Simulation summary

Calculations on the (110) surface of MgZrPtPd (F-43m) (13.7 Å film) with rMS-RPBEl yield a workfunction of 3.8 eV.

With HSE, we obtain for a (110) slab of Ti7Mn2 (C2/m) (film 11.5 angstroms in thickness) a workfunction of 3.5 eV.

With r²SCAN, we obtain for a (110)-oriented film of VFe2Pt3 (approximately 8 Å in thickness, {110}-oriented in the parent tetragonal frame, cobalt in place of the outermost iron) (remark: doubtful) a workfunction of 4.8 eV.

Experimentally, Cr2B (phase not stated) has a work function of 2.58 eV (298 K). With HSE, we obtain for a (101) slab of tetragonal dichromium boride (film 9.8 angstroms in thickness) a workfunction of 4.1 eV.

With GGA-PBEsol, we obtain for the (11-20) surface of Sc3S2 (R-3m) (5.3 Å film) a workfunction of 3.1 eV.

Calculations on the (10-11) surface of V7Fe6 (R-3m) (8.0 Å film) with r²SCAN (remark: doubtful) yield a workfunction of 4.0 eV.

With HSE, we obtain for a (100) slab of BaMg2Ga6 (Immm) (film 8.6 angstroms in thickness) a workfunction of 3.7 eV.

With HSE, we obtain for a (110) slab of Ti2MoCu (Fm-3m) (film 4.3 angstroms in thickness) a workfunction of 4.2 eV.

Calculations on a sheet of MoReS2Se2 (Pm) (1 layer) with DFT-LDA yield a workfunction of 4.6 eV.

Calculations on a (110) slab of Sc2Zr3C4 (C2/m) (film 12.5 angstroms in thickness) with r²SCAN yield a workfunction of 3.4 eV.

Calculations on a (101) slab of Rh4Pt5Zn (P4/mmm) (film 10.8 angstroms in thickness) with WC yield a workfunction of 4.7 eV.

With r2SCAN+D3(BJ)-ATM, we obtain for a (010) slab of Zr5CN4 (Immm) (film 6.9 angstroms in thickness) a workfunction of 2.4 eV.

Calculations on a (11-20) slab of Pd2Ga2Al (P-3m1) (film 8.4 angstroms in thickness) with rev-vdW-DF2 yield a workfunction of 4.7 eV.

Calculations on the (010) surface of Y5ZrSb6 (C2/m) (19.3 Å film) with HSE yield a workfunction of 3.5 eV.

With DFT-LDA, we obtain for a (110) slab of Hf4IrAu (P4/mmm) (film 6.8 angstroms in thickness) a workfunction of 3.7 eV.

Calculations on a (110) slab of Mg3Zn2In (P4/mmm) (film 6.9 angstroms in thickness) with HISS (remark: doubtful: the cells may differ in a second way, such as a distortion that only some of them made, so their differences needn't come from the stated change) yield a workfunction of 4.0 eV.